With DFT-r2SCAN, we obtain for an unsupported 1.88-nm-thick nanosheet with (10-10) faces, made of Ru (P63/mmc) (16 atomic layers thick, Ru termination on both sides, each cut 0.78 Å above the adjacent plane, at 300 K, current ∥ [1-210], atomic-sphere projection) (remark: magnetic here, unlike the bulk, perhaps spuriously; functionals differ widely on its moments) a relative contribution of atomic layer 7 from the top to the ballistic conductance of 5.5 % and a relative contribution of atomic layer 8 from the top to the ballistic conductance of 5.1 %.
With DFT-HSE06, we obtain for a peroxide-type STH defect (q = +2) in a-InGaZnO4 (low density, 4.75 g cm⁻³) (residing within a few Å of an O atom with states at the top of the valence band, original first shell: 2 Zn at 1.92 and 1.94 Å, 1 In at 2.12 Å) (remark: a learned potential made the glass; not checked against measurements, and a related check on crystals missed; one site in one model; includes a lasting rearrangement of the glass) a transition level (0/2+) below E_c of 1.79 eV and a transition level (0/2+) above E_v of 0.78 eV.
With LDA on r2SCAN+rVV10 geometries, we obtain for a T-phase (P4mm) KNbO3 (001) layer between two grounded Pd (001) contacts (17 cation planes thick, ending in NbO2, fcc Pd strained to fit the film, abrupt single-domain model) (remark: the same calculation in r2SCAN+rVV10 missed its lab check; sensitive to the k-mesh; carriers spilled into the film in r2SCAN+rVV10, so barriers and fields reflect a pinned band edge, not the interface; includes any change in the interface's bonding) a change in the interfacial barrier E_C − E_F on ferroelectric switching (P away from minus toward the electrode) of 0.33 eV.
Calculations on an O vacancy with added 2 H near the interface of amorphous Al2O3 on amorphous InGaZnO4 (1.4 Å into the amorphous Al2O3 from interface 2) with DFT-HSE06 (remark: one site in one model; the passivant doesn't stay bonded at the defect) yield a M_tot (spin) for charge state +4 of 0.00 μ_B.
With LDA on r2SCAN+rVV10 geometries, we obtain for a PbTiO3(001) thin-film capacitor (polar tetragonal P4mm phase) with Rh-terminated RhAl(001) electrodes at zero bias (short circuit) (16 cation planes thick, ending in TiO2 below and PbO above, CsCl-type RhAl strained to fit the film, abrupt single-domain model, polarized away from the top interface) (remark: not checked against measurements; the electrode is strained by up to 7.8%; carriers spilled into the film in r2SCAN+rVV10, so barriers and fields reflect a pinned band edge, not the interface) an out-of-plane electric field E_z inside the film (negative if antiparallel to P) of -3.3 MV/cm.
With DFT-r2SCAN, we obtain for a Zn atom (bonded to 4 O; 3.61 Å from the defect) at an O vacancy (charge 0; the missing O was bonded to 1 In, 1 Ga and 2 Zn; nearest metals Ga at 1.6 Å, Zn at 1.7 Å, In at 2.4 Å, Zn at 2.6 Å and Zn at 3.3 Å) in amorphous mixed oxide of indium, gallium and zinc in the atomic proportions 1:1:4 (remark: such values missed their lab check; a learned potential made the glass) a QCC C_Q for Zn-67 of 14.4 MHz and a η_Q of 0.63.
With rev-vdW-DF2, we obtain for solid W(C4H7)(C5H5)(CO)2 (C4H7 has SMILES C=C([CH2-])C) (P21/c molecular solid, 4 f.u. in each primitive cell, hypothetical packing borrowed from the analogous chromium compound) a mean distance between bonded tungsten and carbon atoms of 2.261 Å, a shortest intermolecular O···H distance of 2.32 Å, a shortest intermolecular C···H distance of 2.64 Å and a shortest C···C contact between neighboring molecules of 3.40 Å.
With r2SCAN+rVV10, we obtain for the reaction Si-CH3 + H2 → Si-H + CH4 of one molecule with one Si-CH3 bond in amorphous SiCN:H with a hydrogen content of 39 at.% (simulation cell Si36N22C28H54) (for one 1.87 Å Si–C bond selected for low transition-state energy, attacked Si coordinated by 2 N and 2 C, leaving C by 3 H and 1 Si, at 109°, 110° and 114° to the breaking bond) (remark: this method missed its lab check on reaction energies; the glass is a bond-switching model) a ΔG_rxn (25 °C, gas-phase byproduct, each gas at 1 bar) of -0.23 eV, a ΔG_rxn (400 °C, gas-phase byproduct, each gas at 1 bar) of -0.29 eV and a ΔG_rxn (900 °C, gas-phase byproduct, each gas at 1 bar) of -0.30 eV.